DFT-LDA gives ScURe4 (P63mc) (remark: doubtful: it includes the strain energy of another functional's geometry) a mixing enthalpy with respect to P63/mmc URe2 and P63/mmc ScRe2 of 101.1 meV per atom.